Simulation summary

cubic SrSi$_{2}$, (001) slab, film 9.8 angstroms in thickness by PET-OMAD-S (machine-learned potential) → γ$_{surf}$ 0.81 J m-2
SrNiO$_{2}$ (Cmcm), (001) slab, film 3.7 angstroms in thickness by GGA-PBEsol → γ$_{surf}$ 1.05 J m-2
CoNi2Si6 (Immm), (100) surface, 7.6 Å film by DFT-LDA → γ$_{surf}$ 1.76 J m-2
zincite (ZnO), (10$\bar{1}$0) slab, film 8.5 angstroms in thickness by DFT-LDA → γ$_{surf}$ 1.16 J m-2
Ta$_{3}$CN$_{2}$ (Cm), (010) slab, film 7.4 angstroms in thickness by SevenNet-l3i5 (machine-learned potential) → γ$_{surf}$ 2.60 J m-2
Cu3Au-type TiZn$_{3}$, (111) slab, film 8.9 angstroms in thickness by GGA-PBEsol → γ$_{surf}$ 1.61 J m-2
CaMg (R$\bar{3}$m), (11$\bar{2}$0) slab, film 3.7 angstroms in thickness by PET-OMat-S (machine-learned potential) → γ$_{surf}$ 0.50 J m-2
HfTiO$_{4}$ (C2/m), (100) slab, film 10.1 angstroms in thickness by GGA-PBEsol → γ$_{surf}$ 1.05 J m-2
Si$_{2}$N$_{2}$O (Cmc2$_{1}$), (010) slab, film 5.5 angstroms in thickness by DFT-LDA (remark: doubtful: it includes the strain energy of another functional's geometry) → γ$_{surf}$ 2.43 J m-2
LaRhGe3 (I4mm), (100) surface, 4.4 Å film by PET-OMat-S (machine-learned potential) → γ$_{surf}$ 0.91 J m-2
delta-AuSn (P6$_{3}$/mmc), (11$\bar{2}$0) slab, film 4.3 angstroms in thickness by DFT-LDA → γ$_{surf}$ 0.76 J m-2
Li$_{3}$PS$_{4}$ (I$\bar{4}$2m), (100) slab, film 13.9 angstroms in thickness by PET-MAD-S 1.6 (machine-learned potential) → γ$_{surf}$ 0.53 J m-2
HfZr$_{2}$N$_{3}$ (P$\bar{3}$m1), (10$\bar{1}$0) slab, film 11.2 angstroms in thickness by DFT-LDA (remark: doubtful: it includes the strain energy of another functional's geometry) → γ$_{surf}$ 2.93 J m-2
Ca2N (R-3m), (11-20) surface, 5.4 Å film by GGA-PBE → γ$_{surf}$ 0.87 J m-2
Au$_{4}$Ag (C2/m), (001) slab, film 18.4 angstroms in thickness by PBE+D3 (remark: doubtful: it includes the strain energy of another functional's geometry) → γ$_{surf}$ 1.58 J m-2
Mo3Ge2Si4 (C2/m), (001) surface, 12.4 Å film by PET-OMat-S (machine-learned potential) → γ$_{surf}$ 1.65 J m-2
Zr$_{2}$CN (R$\bar{3}$m), (10$\bar{1}$0) slab, film 5.7 angstroms in thickness by PET-MAD-S 1.6 (machine-learned potential) → γ$_{surf}$ 3.31 J m-2
SnSiO$_{4}$ (Cmmm), (010) slab, film 6.4 angstroms in thickness by PW91 (remark: doubtful: it includes the strain energy of another functional's geometry) → γ$_{surf}$ 0.84 J m-2
LaGeSn (I$\bar{4}$m2), (100) slab, film 8.7 angstroms in thickness by PET-OMat-S (machine-learned potential) → γ$_{surf}$ 0.59 J m-2
TiNiSi$_{2}$ (Pmmn), (001) slab, film 9.7 angstroms in thickness by PET-OMat-S (machine-learned potential) → γ$_{surf}$ 0.98 J m-2
Na$_{4}$MgTe$_{2}$Cl$_{2}$ (I4/mmm), (100) slab, film 11.8 angstroms in thickness by r²SCAN → γ$_{surf}$ 0.16 J m-2
Pt2GeSi (P21/m), (010) surface, 5.5 Å film by GGA-PBE (remark: doubtful: it includes the strain energy of another functional's geometry) → γ$_{surf}$ 1.29 J m-2
Al$_{2}$NP (P3m1), (11$\bar{2}$0) slab, film 3.5 angstroms in thickness by GGA-PBEsol → γ$_{surf}$ 0.49 J m-2
MgCdSe$_{2}$ (I$\bar{4}$2d), (110) slab, film 6.4 angstroms in thickness by PBE+D3(BJ) (remark: doubtful: it includes the strain energy of another functional's geometry) → γ$_{surf}$ 0.61 J m-2
Al$_{2}$GaB$_{3}$N$_{3}$P$_{3}$ (P31m), (10$\bar{1}$0) slab, film 14.3 angstroms in thickness by CHGNet 0.3.0 (machine-learned potential) → γ$_{surf}$ 0.52 J m-2
awaruite (Ni$_{3}$Fe), (111) slab, film 6.0 angstroms in thickness by GGA-PBE (remark: doubtful: it includes the strain energy of another functional's geometry) → γ$_{surf}$ 2.02 J m-2
Al2AsSb (R3m), (11-20) surface, 12.7 Å film by LAK (remark: doubtful: it includes the strain energy of another functional's geometry) → γ$_{surf}$ 0.68 J m-2
Au2S3 (Fdd2), (010) surface, 3.6 Å film by GGA-PBE → γ$_{surf}$ 0.47 J m-2
AgCuS (Cmcm), (100) slab, film 3.9 angstroms in thickness by MACE-MPA-0 (machine-learned potential) → γ$_{surf}$ 0.14 J m-2
NbSeBr (F$\bar{4}$3m), (001) slab, film 10.3 angstroms in thickness by LAK (remark: doubtful: it includes the strain energy of another functional's geometry) → γ$_{surf}$ 0.04 J m-2
CdZn$_{2}$S$_{2}$Se (Imm2), (100) slab, film 8.0 angstroms in thickness by PBE+D4 (remark: doubtful: it includes the strain energy of another functional's geometry) → γ$_{surf}$ 0.52 J m-2
Nb$_{2}$AsP (Imm2), (010) slab, film 6.9 angstroms in thickness by GGA-PBE → γ$_{surf}$ 2.37 J m-2